DFT results

compound, functional, remark, F–V pair migration energy along [1-10] (Rh sites) [eV], F–V pair migration energy along [11-1] (Rh sites) [eV], fluorine interstitial migration energy in the [1-10] direction [eV], fluorine interstitial migration energy in the [11-1] direction [eV]
grain boundary diffusion of F along the Σ3(112)[1-10] symmetric tilt boundary of fcc Rh, r²SCAN, this method missed its lab check, 1.21, 1.44, 0.50, 2.05